Calculated properties

Compound  Space group  Case  Functional  Remark  Result  lab value
NdCo2Ge2  I4/mmm  -  r²SCAN  With all its spins parallel, the crystal lies 32 meV per spin above this order in r2SCAN, which is far less than in the model. So its spins don't follow the model, and none of these values can be relied on  Neel temperature without 4f moments 150 K; mean field temperature without 4f moments 224 K; magnon bandwidth 210 meV; fastest magnon speed 85 km/s  -
Ag4Te3Se2  C2/m  -  r2SCAN+rVV10  -  daylight through a 10 nm film 46 %  -
tetragonal Fe4VHf3  P4/mmm, tetragonal  -  r2SCAN with spin–orbit coupling  -  orbital moments (spins along c, V) -0.019 μB  -
VCr2Mn  I4/mmm  -  r2SCAN with spin–orbit coupling  -  magnetic anisotropy constant -0.041 MJ/m³; magnetic anisotropy energy -0.0034 meV per magnetic atom  -
trigonal lanthanum oxyselenide (La2O2Se)  P-3m1, trigonal  N incorporated on the O sublattice, in the growth regime where the defect forms most readily  r2SCAN with HSE06 band edges  -  formation energy with Fermi level in mid gap 0.45 eV  -
KTP-type KSnO5P  -  Al incorporated on the Sn sublattice, at (0.25, 0.75, 0.8), Wyckoff 4a  r2SCAN with HSE06 band edges  -  transition level above valence band (+1/0) 0.73 eV  -
tetragonal Al5Ti2Sc  I4/mmm, tetragonal  neutral Ti vacancy, in the titanium-rich limit  r²SCAN  ends as Al on Ti's site, 4.3 Å from a vacancy of Al  defect formation energy 2.15 eV  -
orthorhombic PtGeS  Pca2_1, orthorhombic  -  GW (G₀W₀@r2SCAN)  -  calculated band gap with spin-orbit coupling 1.29 eV  -
a-Te-Ge-Se (37 at.% Ge and 8 at.% Se, balance Te)  -  -  r2SCAN with HSE06's shift  a learned potential made the glass; this method failed a lab check: Tauc gap, between like materials  calculated Tauc gap 0.465 eV  -
HfFe6P4  P-6m2  -  r2SCAN with spin–orbit coupling  -  orbital moments (spins along c, Hf) -0.014 μB; orbital moments (spins along a, Hf) -0.009 μB  -
wurtzite-stannite copper cadmium germanium sulfide  Pmn2_1, orthorhombic  Cr incorporated on the Cu sublattice  DD-RSH-CAM  -  transition level above valence band (+1/0) 1.61 eV  -
monoclinic ordered Mg0.5Hg0.5Se  P2_1/m, monoclinic  -  r2SCAN+rVV10  -  quadrupole coupling size (Hg) 514 MHz; highest NQR line (Hg) 278 MHz  -
orthorhombic CdGeAsP  I2_12_12_1, orthorhombic  -  r²SCAN  -  hole polaron mass 0.21 m_e  -
tetragonal TaTi2O6  P4_2nm, tetragonal  -  r2SCAN+U  -  distance to the next valence band of its spin 0.00 eV  -
tetragonal Ir4CoCr3  I4/mmm, tetragonal  -  r²SCAN  -  quadrupole coupling size (Ir) 183 MHz; highest NQR line (Ir) 91.6 MHz  -
orthorhombic CsMnCl3·2H2O  Pcca, orthorhombic  -  r2SCAN with spin–orbit coupling  -  magnetic anisotropy energy 0.020 meV per magnetic atom  -
tetragonal BaGeP2  I-42d, tetragonal  -  r2SCAN+rVV10  -  rms displacement at 298 K (Ba, c) 0.127 Å; rms displacement at 298 K (Ba, perpendicular to c) 0.104 Å; rms displacement at 298 K (Ge, c) 0.094 Å; rms displacement at 298 K (Ge, perpendicular to c) 0.090 Å; rms displacement at 298 K (P, c) 0.134 Å; rms displacement at 298 K (P, perpendicular to c) 0.093 Å  -
tetragonal Ga2Pt4Sr  P4_2/mnm, tetragonal  -  r²SCAN  -  field gradient Vzz (Pt) -13.1 ×10²¹ V/m²; field gradient's asymmetry (Pt) 0.44  -
orthorhombic PtPd6Ge  Cmmm, orthorhombic  -  r²SCAN  -  field gradient Vzz (Pt) 2.68 ×10²¹ V/m²; field gradient's asymmetry (Pt) 0.01  -
monoclinic Hf3Ba2O8  C2/m, monoclinic  Nb incorporated on the Hf sublattice, Wyckoff position 4h (0, 0.26, 0.5)  r2SCAN with HSE06 band edges  -  transition level above valence band (+1/0) 4.04 eV; transition level below conduction band (+1/0) 1.66 eV; transition level above valence band (0/-1) 4.78 eV; transition level below conduction band (0/-1) 0.92 eV; transition level above valence band (-1/-2) 5.38 eV; transition level below conduction band (-1/-2) 0.33 eV  -
orthorhombic PtRhNiCr  Pmmm, orthorhombic  -  r2SCAN with spin–orbit coupling  -  orbital moments (spins along b, Ni) 0.044 μB; orbital moments (spins along b, Rh) 0.058 μB; orbital moments (spins along c, Ni) 0.032 μB  -
monoclinic VAgKBr6  C2, monoclinic  -  r2SCAN+U+rVV10 shifted to the HSE06 gap  -  direct absorption at 589 nm 17 per μm  -
tetragonal SnAuNb2  I4/mmm, tetragonal  gold-197 Mössbauer spectra  r²SCAN  -  quadrupole splitting (Au) -2.43 mm/s; field gradient Vzz (Au) -22.9 ×10²¹ V/m²; field gradient's asymmetry (Au) 0.00  -
trigonal VSnSrF6  P-31c, trigonal  -  r2SCAN with spin–orbit coupling  -  magnetic anisotropy energy 0.0081 meV per magnetic atom  -
zinc-blende InSb  F-43m  -  vdW-DF-cx  -  energy of formation -0.05 eV per atom  formation enthalpy -29.3 kJ/mol (zincblende, 298 K)
chalcopyrite AgInS2  I-42d  on the r2SCAN structure  G₀W₀@HSE06  -  calculated band gap 1.98 eV  band gap 1.9 eV (chalcopyrite)
tetragonal AuPdCa2N  P4/mmm, tetragonal  -  r²SCAN  -  daylight through a 10 nm film 39 %  -
trigonal Y6Ge3S14  P3, trigonal  conduction-band electrons  HSE06 with spin–orbit coupling  -  Seebeck coefficient at 300 K (doping 1e+21 per cm³) -40 μV/K  -
Sr2ZnPtO6  I4/m  -  HSE06  -  sizes of the largest moments within atomic spheres (Pt) 0.74 μB; sizes of the largest moments within atomic spheres (O) 0.18 μB  -
cubic AlP (110) with a cubic SiGe (110) overlayer  -  -  r2SCAN+rVV10 with HSE06 band edges  not checked against measurements  conduction offset (film less substrate) 0.35 eV  -
Cs3Mo2Br9  P63/mmc  -  r2SCAN with spin–orbit coupling  -  magnetic anisotropy energy 0.015 meV per magnetic atom  -
triclinic VMgO3  P-1, triclinic  -  r2SCAN+U  -  quadrupole coupling size (V) 4.76 MHz; highest NQR line (V) 0.989 MHz  -